Relaxed structures from a DFT study of S on Ru's site at the coherent twin boundary on (111) in Ru (Fm-3m)

They can include metastable forms and reference structures, such as a clean host or a free molecule. Learned potentials proposed many of the starting structures, and made any amorphous part.

A guest at one site (Ru191S), relaxed in r2SCAN:
192
Lattice="8.0305 -4.6364 0 0 9.2729 0 0 0 34.8831" pbc="T T T"
Ru 4.014 -2.316 0.037
Ru 6.695 -2.318 0.037
Ru 0 0 0.045
Ru 2.677 -0.001 0.037
Ru 5.354 0 0.045
Ru 1.337 2.319 0.037
Ru 4.016 2.319 0.037
Ru 6.69 2.318 0.037
Ru 0.001 4.634 0.037
Ru 2.677 4.636 0.045
Ru 5.353 4.634 0.037
Ru 1.34 6.957 0.037
Ru 5.354 -3.091 2.238
Ru 8.027 -3.091 2.226
Ru 4.017 -0.776 2.226
Ru 6.685 -0.769 2.223
Ru 2.677 1.545 2.226
Ru 5.358 1.546 2.226
Ru 1.336 3.867 2.226
Ru 4.018 3.867 2.226
Ru 6.699 3.868 2.223
Ru 0 6.182 2.238
Ru 2.677 6.174 2.223
Ru 1.337 8.497 2.226
Ru 5.361 -1.553 4.388
Ru 2.677 -1.529 4.44
Ru 1.348 0.778 4.393
Ru 4.006 0.778 4.393
Ru 6.703 0.77 4.388
Ru 0.015 3.082 4.44
Ru 2.677 3.08 4.393
Ru 5.339 3.082 4.44
Ru 8.023 3.083 4.388
Ru 1.335 5.419 4.388
Ru 4.018 5.419 4.388
Ru 6.682 5.407 4.388
Ru 6.692 -2.31 6.622
Ru 0.007 0.004 6.622
Ru 2.677 -0.045 6.567
Ru 5.347 0.004 6.622
Ru 8.024 -0.004 6.622
Ru 1.299 2.341 6.567
Ru 4.055 2.341 6.567
Ru 6.692 2.326 6.622
Ru 2.677 4.629 6.622
Ru 5.36 4.632 6.622
Ru 1.345 6.951 6.622
Ru 4.008 6.951 6.622
Ru 5.354 -3.091 8.762
Ru 8.021 -3.103 8.762
Ru 4.03 -0.775 8.762
Ru 6.697 -0.775 8.762
S 2.677 1.545 8.762
Ru 5.363 1.533 8.762
Ru 1.344 3.878 8.762
Ru 4.009 3.878 8.762
Ru 6.687 3.861 8.762
Ru 0 6.182 8.762
Ru 2.677 6.187 8.762
Ru 1.323 8.498 8.762
Ru 6.692 -2.31 10.902
Ru 0.007 0.004 10.901
Ru 5.347 0.004 10.901
Ru 8.024 -0.004 10.902
Ru 6.692 2.326 10.902
Ru 2.677 4.629 10.901
Ru 5.36 4.632 10.902
Ru 1.345 6.951 10.902
Ru 4.008 6.951 10.902
Ru 2.677 -0.045 10.956
Ru 1.299 2.341 10.956
Ru 4.055 2.341 10.956
Ru 5.361 -1.553 13.136
Ru 2.677 -1.529 13.084
Ru 1.348 0.778 13.13
Ru 4.006 0.778 13.13
Ru 6.703 0.77 13.136
Ru 0.015 3.082 13.084
Ru 2.677 3.08 13.13
Ru 5.339 3.082 13.084
Ru 8.023 3.083 13.136
Ru 1.335 5.419 13.136
Ru 4.018 5.419 13.136
Ru 6.682 5.407 13.136
Ru 5.354 -3.091 15.285
Ru 8.027 -3.091 15.297
Ru 4.017 -0.776 15.297
Ru 6.685 -0.769 15.301
Ru 2.677 1.545 15.297
Ru 5.358 1.546 15.297
Ru 1.336 3.867 15.297
Ru 4.018 3.867 15.297
Ru 6.699 3.868 15.301
Ru 0 6.182 15.285
Ru 2.677 6.174 15.301
Ru 1.337 8.497 15.297
Ru 4.014 -2.316 17.486
Ru 6.695 -2.318 17.486
Ru 0 0 17.478
Ru 2.677 -0.001 17.486
Ru 5.354 0 17.478
Ru 1.337 2.319 17.486
Ru 4.016 2.319 17.486
Ru 6.69 2.318 17.486
Ru 0.001 4.634 17.486
Ru 2.677 4.636 17.478
Ru 5.353 4.634 17.486
Ru 1.34 6.957 17.486
Ru 6.692 -3.863 19.676
Ru 2.677 -1.546 19.673
Ru 5.353 -1.546 19.676
Ru 1.338 0.772 19.672
Ru 4.016 0.772 19.672
Ru 6.692 0.773 19.676
Ru 0 3.091 19.673
Ru 2.677 3.092 19.672
Ru 5.354 3.091 19.673
Ru 1.338 5.409 19.676
Ru 4.016 5.409 19.676
Ru 0 7.727 19.676
Ru 5.354 -3.091 21.839
Ru 1.339 -0.772 21.841
Ru 4.015 -0.772 21.841
Ru 6.691 -0.772 21.84
Ru 0.001 1.546 21.841
Ru 2.677 1.545 21.846
Ru 5.353 1.546 21.841
Ru 1.339 3.863 21.841
Ru 4.015 3.863 21.841
Ru 6.693 3.864 21.84
Ru 0 6.182 21.839
Ru 2.677 6.181 21.84
Ru 4.016 -2.319 24.066
Ru 6.691 -2.319 24.066
Ru 0 0 24.066
Ru 2.677 0.001 24.065
Ru 5.354 0 24.066
Ru 1.339 2.318 24.065
Ru 4.015 2.318 24.065
Ru 6.693 2.318 24.066
Ru 0 4.637 24.066
Ru 2.677 4.637 24.066
Ru 5.354 4.637 24.066
Ru 1.338 6.954 24.066
Ru 6.693 -3.864 26.203
Ru 2.677 -1.545 26.203
Ru 5.353 -1.545 26.203
Ru 1.338 0.773 26.203
Ru 4.016 0.773 26.203
Ru 6.691 0.773 26.203
Ru 0 3.091 26.203
Ru 2.677 3.091 26.203
Ru 5.354 3.091 26.203
Ru 1.339 5.409 26.203
Ru 4.015 5.409 26.203
Ru 0 7.728 26.203
Ru 4.016 -2.319 28.34
Ru 6.691 -2.319 28.34
Ru 0 0 28.341
Ru 2.677 0.001 28.341
Ru 5.354 0 28.341
Ru 1.339 2.318 28.341
Ru 4.015 2.318 28.341
Ru 6.693 2.318 28.34
Ru 0 4.637 28.34
Ru 2.677 4.637 28.341
Ru 5.354 4.637 28.34
Ru 1.338 6.954 28.34
Ru 5.354 -3.091 30.568
Ru 1.339 -0.772 30.565
Ru 4.015 -0.772 30.565
Ru 6.691 -0.772 30.566
Ru 0.001 1.546 30.565
Ru 2.677 1.545 30.56
Ru 5.353 1.546 30.565
Ru 1.339 3.863 30.565
Ru 4.015 3.863 30.565
Ru 6.693 3.864 30.566
Ru 0 6.182 30.568
Ru 2.677 6.181 30.566
Ru 6.692 -3.863 32.73
Ru 2.677 -1.546 32.734
Ru 5.353 -1.546 32.73
Ru 1.338 0.772 32.735
Ru 4.016 0.772 32.735
Ru 6.692 0.773 32.73
Ru 0 3.091 32.734
Ru 2.677 3.092 32.735
Ru 5.354 3.091 32.734
Ru 1.338 5.409 32.73
Ru 4.016 5.409 32.73
Ru 0 7.727 32.73

A guest at one site (Ru191S), relaxed in r2SCAN:
192
Lattice="8.0305 -4.6364 0 0 9.2729 0 0 0 34.8831" pbc="T T T"
Ru 4.012 -2.316 0.031
Ru 6.691 -2.315 0.032
Ru 0 0 0.027
Ru 2.68 -0.001 0.032
Ru 5.354 0 0.048
Ru 1.339 2.322 0.032
Ru 4.018 2.32 0.031
Ru 6.689 2.316 0.032
Ru 0 4.633 0.031
Ru 2.677 4.636 0.048
Ru 5.35 4.635 0.032
Ru 1.341 6.952 0.032
Ru 1.334 -0.77 2.211
Ru 4.021 -0.77 2.216
Ru 6.687 -0.769 2.216
Ru 0 1.541 2.211
Ru 5.353 1.539 2.216
Ru 1.344 3.867 2.216
Ru 4.009 3.866 2.216
Ru 6.696 3.866 2.211
Ru 2.677 6.176 2.216
Ru 5.367 -3.099 2.267
Ru 2.664 1.538 2.267
Ru 0 6.197 2.267
Ru 6.67 -3.851 4.355
Ru 5.349 -1.552 4.393
Ru 2.655 -1.533 4.407
Ru 1.361 0.786 4.355
Ru 4.012 0.78 4.393
Ru 6.7 0.772 4.393
Ru 0 3.066 4.407
Ru 2.681 3.085 4.393
Ru 5.375 3.103 4.407
Ru 1.331 5.409 4.393
Ru 4.019 5.416 4.393
Ru 0 7.702 4.355
Ru 4.013 -2.317 6.627
Ru 6.659 -2.26 6.601
Ru 2.744 0 6.601
Ru 5.354 0 6.632
Ru 4.018 2.32 6.627
Ru 6.658 2.26 6.601
Ru 1.372 2.377 6.601
Ru 0 4.634 6.627
Ru 2.677 4.636 6.632
Ru 5.286 4.636 6.601
Ru 1.373 6.896 6.601
S 0 0 6.985
Ru 5.354 -3.091 8.753
Ru 1.356 -0.783 8.769
Ru 4.014 -0.773 8.77
Ru 6.693 -0.774 8.77
Ru 2.676 1.545 8.753
Ru 5.354 1.547 8.77
Ru 0 1.566 8.769
Ru 1.337 3.862 8.77
Ru 4.017 3.863 8.77
Ru 6.674 3.853 8.769
Ru 0 6.182 8.753
Ru 2.676 6.183 8.77
Ru 4.021 -2.322 10.896
Ru 6.696 -2.311 10.911
Ru 0 0 10.911
Ru 2.681 -0.006 10.911
Ru 5.354 0 10.907
Ru 1.335 2.325 10.911
Ru 4.009 2.315 10.896
Ru 6.685 2.318 10.911
Ru 0 4.643 10.896
Ru 2.677 4.636 10.907
Ru 5.35 4.63 10.911
Ru 1.346 6.954 10.911
Ru 6.691 -3.863 13.128
Ru 2.678 -1.546 13.123
Ru 5.355 -1.548 13.128
Ru 1.339 0.773 13.128
Ru 4.013 0.773 13.128
Ru 6.694 0.775 13.128
Ru 0 3.092 13.123
Ru 2.676 3.088 13.128
Ru 5.353 3.09 13.123
Ru 1.337 5.411 13.128
Ru 4.018 5.41 13.128
Ru 0 7.726 13.128
Ru 5.353 -3.091 15.294
Ru 1.338 -0.773 15.292
Ru 4.014 -0.772 15.296
Ru 6.692 -0.774 15.296
Ru 0 1.546 15.292
Ru 2.677 1.546 15.294
Ru 5.355 1.546 15.296
Ru 1.339 3.862 15.296
Ru 4.016 3.865 15.296
Ru 6.692 3.864 15.292
Ru 0 6.181 15.294
Ru 2.675 6.182 15.296
Ru 4.015 -2.318 17.484
Ru 6.692 -2.317 17.483
Ru 0 0 17.483
Ru 2.678 0 17.483
Ru 5.354 0 17.485
Ru 1.339 2.319 17.483
Ru 4.015 2.318 17.484
Ru 6.692 2.317 17.483
Ru 0 4.637 17.484
Ru 2.677 4.636 17.485
Ru 5.353 4.636 17.483
Ru 1.339 6.954 17.483
Ru 6.693 -3.864 19.674
Ru 2.676 -1.545 19.675
Ru 5.354 -1.546 19.674
Ru 1.337 0.772 19.674
Ru 4.015 0.773 19.674
Ru 6.692 0.773 19.674
Ru 0 3.09 19.675
Ru 2.676 3.09 19.674
Ru 5.354 3.091 19.675
Ru 1.338 5.41 19.674
Ru 4.016 5.409 19.674
Ru 0 7.728 19.674
Ru 5.354 -3.091 21.839
Ru 1.339 -0.773 21.84
Ru 4.015 -0.773 21.839
Ru 6.692 -0.773 21.839
Ru 0 1.547 21.84
Ru 2.677 1.545 21.839
Ru 5.354 1.545 21.839
Ru 1.339 3.864 21.839
Ru 4.015 3.864 21.839
Ru 6.691 3.863 21.84
Ru 0 6.182 21.839
Ru 2.677 6.182 21.839
Ru 4.016 -2.318 24.064
Ru 6.692 -2.319 24.064
Ru 0 0 24.064
Ru 2.676 0 24.064
Ru 5.354 0 24.064
Ru 1.338 2.318 24.064
Ru 4.015 2.318 24.064
Ru 6.692 2.318 24.064
Ru 0 4.637 24.064
Ru 2.677 4.636 24.064
Ru 5.354 4.637 24.064
Ru 1.338 6.955 24.064
Ru 6.692 -3.864 26.201
Ru 2.677 -1.545 26.201
Ru 5.354 -1.545 26.201
Ru 1.339 0.773 26.201
Ru 4.016 0.773 26.201
Ru 6.692 0.772 26.201
Ru 0 3.091 26.201
Ru 2.677 3.091 26.201
Ru 5.354 3.091 26.201
Ru 1.339 5.409 26.201
Ru 4.015 5.409 26.201
Ru 0 7.727 26.201
Ru 4.015 -2.318 28.338
Ru 6.692 -2.319 28.337
Ru 0 0 28.335
Ru 2.676 0 28.337
Ru 5.354 0 28.338
Ru 1.338 2.318 28.337
Ru 4.015 2.318 28.338
Ru 6.692 2.319 28.337
Ru 0 4.636 28.338
Ru 2.677 4.636 28.338
Ru 5.354 4.636 28.337
Ru 1.338 6.955 28.337
Ru 5.351 -3.09 30.565
Ru 1.339 -0.773 30.563
Ru 4.015 -0.772 30.561
Ru 6.691 -0.773 30.561
Ru 0 1.546 30.563
Ru 2.679 1.547 30.565
Ru 5.355 1.545 30.561
Ru 1.339 3.863 30.561
Ru 4.015 3.865 30.561
Ru 6.692 3.863 30.563
Ru 0 6.179 30.565
Ru 2.676 6.181 30.561
Ru 6.691 -3.863 32.725
Ru 2.675 -1.545 32.734
Ru 5.353 -1.548 32.725
Ru 1.34 0.773 32.725
Ru 4.013 0.774 32.725
Ru 6.695 0.774 32.725
Ru 0 3.089 32.734
Ru 2.677 3.088 32.725
Ru 5.355 3.092 32.734
Ru 1.336 5.41 32.725
Ru 4.018 5.411 32.725
Ru 0 7.726 32.725

A guest at one site (Ru191S), relaxed in r2SCAN:
192
Lattice="8.0305 -4.6364 0 0 9.2729 0 0 0 34.8831" pbc="T T T"
Ru 6.688 -2.316 0.041
Ru 0.004 0.002 0.033
Ru 2.673 0.002 0.033
Ru 5.36 0.003 0.033
Ru 8.024 0.004 0.033
Ru 1.338 2.314 0.033
Ru 4.019 2.32 0.041
Ru 6.692 2.311 0.033
Ru 2.683 4.64 0.033
Ru 5.347 4.64 0.033
Ru 4.015 6.948 0.033
Ru 1.338 6.95 0.041
Ru 5.358 -3.083 2.225
Ru 7.996 -3.071 2.188
Ru 6.688 -0.781 2.225
Ru 2.711 1.565 2.188
Ru 5.349 1.553 2.225
Ru 4.02 3.856 2.225
Ru 0.009 6.182 2.225
Ru 2.668 6.182 2.225
Ru 1.338 8.461 2.188
Ru 4.012 -0.771 2.252
Ru 1.338 3.86 2.252
Ru 6.695 3.866 2.252
S 1.338 0.773 4.021
Ru 5.356 -1.547 4.402
Ru 8.01 -1.505 4.41
Ru 4.061 0.77 4.41
Ru 6.692 0.773 4.393
Ru 2.697 3.132 4.41
Ru 5.352 3.09 4.402
Ru 8.005 3.053 4.41
Ru 1.338 5.411 4.402
Ru 4.015 5.409 4.393
Ru 6.647 5.406 4.41
Ru 2.702 7.69 4.41
Ru 4.021 -2.302 6.631
Ru 6.713 -2.33 6.622
Ru 5.342 -0.013 6.631
Ru 3.994 2.306 6.622
Ru 6.687 2.334 6.631
Ru 0.017 4.633 6.631
Ru 2.66 4.633 6.631
Ru 5.365 4.624 6.631
Ru 1.338 6.979 6.622
Ru 2.715 -0.022 6.682
Ru 1.338 2.362 6.682
Ru 7.993 4.615 6.682
Ru 4.011 -0.77 8.749
Ru 1.338 3.858 8.749
Ru 6.697 3.866 8.749
Ru 5.354 -3.09 8.771
Ru 8.03 -3.09 8.78
Ru 6.691 -0.773 8.771
Ru 2.678 1.546 8.78
Ru 5.354 1.546 8.771
Ru 4.016 3.863 8.771
Ru 0.001 6.182 8.771
Ru 2.676 6.182 8.771
Ru 1.338 8.499 8.78
Ru 6.692 -2.318 10.9
Ru 0.005 0.003 10.922
Ru 2.672 0.003 10.922
Ru 5.354 0.004 10.904
Ru 8.027 -0.002 10.904
Ru 1.338 2.312 10.922
Ru 4.016 2.318 10.9
Ru 6.695 2.316 10.904
Ru 2.68 4.635 10.904
Ru 5.353 4.64 10.904
Ru 1.338 6.954 10.9
Ru 4.012 6.952 10.904
Ru 2.68 -1.545 13.133
Ru 5.35 -1.544 13.133
Ru 1.338 0.773 13.127
Ru 4.017 0.77 13.133
Ru 6.692 0.773 13.126
Ru 0.002 3.094 13.133
Ru 2.675 3.094 13.133
Ru 5.357 3.093 13.133
Ru 8.027 3.091 13.133
Ru 1.338 5.405 13.133
Ru 4.015 5.409 13.126
Ru 6.69 5.406 13.133
Ru 5.354 -3.09 15.297
Ru 8.029 -3.09 15.298
Ru 4.015 -0.773 15.293
Ru 6.692 -0.773 15.297
Ru 2.679 1.547 15.298
Ru 5.354 1.546 15.297
Ru 1.338 3.863 15.293
Ru 4.016 3.863 15.297
Ru 6.692 3.864 15.293
Ru 0.001 6.182 15.297
Ru 2.676 6.182 15.297
Ru 1.338 8.498 15.298
Ru 4.015 -2.319 17.487
Ru 6.692 -2.318 17.486
Ru 0.001 0 17.486
Ru 2.676 0 17.486
Ru 5.354 0.001 17.487
Ru 1.338 2.317 17.486
Ru 4.015 2.318 17.486
Ru 6.692 2.318 17.487
Ru -0.001 4.636 17.487
Ru 2.677 4.636 17.487
Ru 5.353 4.637 17.487
Ru 1.338 6.954 17.486
Ru 6.692 -3.864 19.676
Ru 2.677 -1.546 19.676
Ru 5.354 -1.545 19.676
Ru 1.338 0.773 19.676
Ru 4.016 0.773 19.676
Ru 6.692 0.773 19.676
Ru 0 3.091 19.676
Ru 2.677 3.091 19.676
Ru 5.354 3.091 19.676
Ru 1.338 5.409 19.676
Ru 4.015 5.409 19.676
Ru 0 7.727 19.676
Ru 5.354 -3.091 21.841
Ru 1.338 -0.773 21.841
Ru 4.015 -0.773 21.842
Ru 6.692 -0.773 21.841
Ru 0 1.545 21.841
Ru 2.677 1.545 21.841
Ru 5.353 1.546 21.841
Ru 1.338 3.864 21.842
Ru 4.015 3.863 21.841
Ru 6.692 3.864 21.842
Ru 0 6.182 21.841
Ru 2.677 6.182 21.841
Ru 4.015 -2.318 24.066
Ru 6.692 -2.318 24.066
Ru 0 0 24.065
Ru 2.677 0 24.065
Ru 5.354 0.001 24.066
Ru 1.338 2.318 24.065
Ru 4.015 2.318 24.066
Ru 6.693 2.318 24.066
Ru 0 4.636 24.066
Ru 2.677 4.636 24.066
Ru 5.354 4.637 24.066
Ru 1.338 6.954 24.066
Ru 6.692 -3.864 26.202
Ru 2.677 -1.545 26.202
Ru 5.354 -1.546 26.202
Ru 1.338 0.773 26.202
Ru 4.015 0.773 26.202
Ru 6.692 0.773 26.203
Ru 0 3.091 26.202
Ru 2.677 3.091 26.202
Ru 5.353 3.091 26.202
Ru 1.338 5.41 26.202
Ru 4.015 5.409 26.203
Ru 0 7.728 26.202
Ru 4.015 -2.318 28.338
Ru 6.691 -2.318 28.341
Ru 2.678 -0.001 28.339
Ru 5.354 0 28.338
Ru 1.338 2.319 28.339
Ru 4.016 2.319 28.341
Ru 6.692 2.318 28.338
Ru 0 4.636 28.338
Ru 2.677 4.636 28.338
Ru 5.354 4.636 28.338
Ru 8.03 4.636 28.339
Ru 1.338 6.953 28.341
Ru 5.354 -3.091 30.562
Ru 1.338 -0.772 30.563
Ru 4.014 -0.772 30.563
Ru 6.692 -0.773 30.562
Ru 0 1.545 30.563
Ru 2.677 1.545 30.563
Ru 5.354 1.545 30.562
Ru 1.338 3.862 30.563
Ru 4.015 3.864 30.562
Ru 6.693 3.864 30.563
Ru 0 6.182 30.562
Ru 2.677 6.182 30.562
Ru 2.679 -1.546 32.725
Ru 5.351 -1.544 32.725
Ru 1.338 0.773 32.733
Ru 4.017 0.771 32.725
Ru 6.692 0.773 32.738
Ru 0.001 3.093 32.725
Ru 2.676 3.093 32.725
Ru 5.356 3.092 32.725
Ru 8.028 3.09 32.725
Ru 1.338 5.406 32.725
Ru 4.015 5.409 32.738
Ru 6.69 5.407 32.725

A guest at one site (Ru191S), relaxed in r2SCAN:
192
Lattice="8.0305 -4.6364 0 0 9.2729 0 0 0 34.8831" pbc="T T T"
Ru 6.695 -2.31 0.034
Ru 0.021 0.012 0.045
Ru 5.332 0.012 0.045
Ru 8.025 -0.006 0.034
Ru 6.689 2.326 0.034
Ru 2.677 4.612 0.045
Ru 5.359 4.63 0.034
Ru 1.347 6.953 0.034
Ru 4.007 6.953 0.034
Ru 5.354 -3.091 2.231
Ru 7.985 -3.086 2.221
Ru 4.033 -0.815 2.221
Ru 6.689 -0.771 2.229
Ru 5.399 1.551 2.221
Ru 1.311 3.9 2.221
Ru 4.043 3.9 2.221
Ru 6.695 3.865 2.229
Ru 0 6.182 2.231
Ru 2.677 6.178 2.229
Ru 1.32 8.458 2.221
S 2.677 1.545 2.632
Ru 2.677 -1.545 4.377
Ru 5.358 -1.537 4.405
Ru 1.302 0.752 4.443
Ru 4.051 0.752 4.443
Ru 6.687 0.765 4.405
Ru 0.001 3.091 4.377
Ru 2.677 3.132 4.443
Ru 5.353 3.091 4.377
Ru 8.026 3.1 4.405
Ru 1.348 5.408 4.405
Ru 4.006 5.408 4.405
Ru 6.698 5.401 4.405
Ru 4.024 -2.322 6.631
Ru 6.684 -2.324 6.631
Ru 2.677 0.008 6.629
Ru 5.357 -0.002 6.62
Ru 1.345 2.314 6.629
Ru 4.009 2.314 6.629
Ru 6.7 2.313 6.631
Ru 0.001 4.646 6.631
Ru 2.677 4.641 6.62
Ru 5.353 4.646 6.631
Ru 8.027 4.634 6.62
Ru 1.33 6.951 6.631
Ru 5.354 -3.091 8.761
Ru 1.337 -0.773 8.767
Ru 4.016 -0.773 8.767
Ru 6.694 -0.774 8.767
Ru -0.001 1.545 8.767
Ru 2.677 1.545 8.762
Ru 5.354 1.545 8.767
Ru 1.339 3.865 8.767
Ru 4.015 3.865 8.767
Ru 6.69 3.863 8.767
Ru 0 6.182 8.761
Ru 2.677 6.184 8.767
Ru 4.014 -2.317 10.906
Ru 6.694 -2.318 10.906
Ru 2.677 -0.002 10.901
Ru 5.355 -0.001 10.897
Ru 1.336 2.319 10.901
Ru 4.017 2.319 10.901
Ru 6.69 2.318 10.906
Ru 0.001 4.635 10.906
Ru 2.677 4.638 10.897
Ru 5.353 4.635 10.906
Ru 8.03 4.636 10.897
Ru 1.34 6.956 10.906
Ru 6.691 -3.863 13.127
Ru 2.677 -1.545 13.125
Ru 5.353 -1.547 13.127
Ru 1.34 0.773 13.127
Ru 4.014 0.773 13.127
Ru 6.693 0.774 13.127
Ru 0 3.091 13.125
Ru 2.677 3.09 13.127
Ru 5.353 3.091 13.125
Ru 1.337 5.41 13.127
Ru 4.017 5.41 13.127
Ru 0 7.726 13.127
Ru 5.354 -3.091 15.291
Ru 1.338 -0.773 15.293
Ru 4.016 -0.773 15.293
Ru 6.692 -0.773 15.293
Ru 0 1.545 15.293
Ru 2.677 1.545 15.29
Ru 5.354 1.545 15.293
Ru 1.339 3.864 15.293
Ru 4.015 3.864 15.293
Ru 6.692 3.864 15.293
Ru 0 6.182 15.291
Ru 2.677 6.182 15.293
Ru 4.016 -2.318 17.482
Ru 6.692 -2.319 17.482
Ru 0 0 17.482
Ru 2.677 0 17.482
Ru 5.354 0 17.482
Ru 1.339 2.318 17.482
Ru 4.015 2.318 17.482
Ru 6.692 2.318 17.482
Ru 0 4.637 17.482
Ru 2.677 4.636 17.482
Ru 5.353 4.637 17.482
Ru 1.338 6.955 17.482
Ru 6.692 -3.864 19.671
Ru 2.677 -1.546 19.673
Ru 5.354 -1.545 19.671
Ru 1.338 0.773 19.672
Ru 4.015 0.773 19.672
Ru 6.692 0.772 19.671
Ru -0.001 3.091 19.673
Ru 2.677 3.091 19.672
Ru 5.354 3.091 19.673
Ru 1.339 5.409 19.671
Ru 4.015 5.409 19.671
Ru 0 7.728 19.671
Ru 5.354 -3.091 21.837
Ru 1.339 -0.773 21.837
Ru 4.015 -0.773 21.837
Ru 6.692 -0.773 21.836
Ru 0 1.546 21.837
Ru 2.677 1.545 21.838
Ru 5.353 1.546 21.837
Ru 1.338 3.863 21.837
Ru 4.015 3.863 21.837
Ru 6.692 3.864 21.836
Ru 0 6.182 21.837
Ru 2.677 6.182 21.836
Ru 4.016 -2.319 24.061
Ru 6.691 -2.318 24.061
Ru 0.001 0 24.062
Ru 2.677 0 24.061
Ru 5.353 0 24.062
Ru 1.339 2.318 24.061
Ru 4.015 2.318 24.061
Ru 6.693 2.318 24.061
Ru 0 4.638 24.061
Ru 2.677 4.636 24.062
Ru 5.354 4.638 24.061
Ru 1.338 6.954 24.061
Ru 6.693 -3.863 26.197
Ru 5.353 -1.545 26.197
Ru 8.029 -1.545 26.199
Ru 1.338 0.772 26.2
Ru 4.016 0.772 26.2
Ru 6.691 0.773 26.197
Ru 2.677 3.092 26.2
Ru 5.355 3.092 26.199
Ru 1.339 5.408 26.197
Ru 4.015 5.408 26.197
Ru 0.001 7.728 26.197
Ru 2.677 7.726 26.199
Ru 4.012 -2.316 28.333
Ru 6.695 -2.317 28.333
Ru 0.001 0 28.342
Ru 2.677 -0.003 28.332
Ru 5.353 0 28.342
Ru 1.336 2.32 28.332
Ru 4.018 2.32 28.332
Ru 6.689 2.32 28.333
Ru 0 4.633 28.333
Ru 2.677 4.635 28.342
Ru 5.354 4.633 28.333
Ru 1.341 6.956 28.333
Ru 5.354 -3.091 30.571
Ru 8.026 -3.091 30.554
Ru 4.018 -0.776 30.554
Ru 6.688 -0.771 30.557
Ru 2.677 1.545 30.55
Ru 5.358 1.545 30.554
Ru 1.337 3.867 30.554
Ru 4.017 3.867 30.554
Ru 6.696 3.866 30.557
Ru 0 6.182 30.571
Ru 2.677 6.178 30.557
Ru 1.336 8.497 30.554
Ru 5.356 -1.553 32.72
Ru 1.343 0.775 32.712
Ru 4.011 0.775 32.712
Ru 6.699 0.775 32.72
Ru 2.677 3.086 32.712
Ru 8.029 3.084 32.72
Ru 1.333 5.415 32.72
Ru 4.021 5.415 32.72
Ru 6.685 5.411 32.72
Ru 2.677 -1.528 32.766
Ru 0.015 3.082 32.766
Ru 5.339 3.082 32.766
Ru 2.677 -0.03 34.864
Ru 1.312 2.333 34.864
Ru 4.041 2.333 34.864
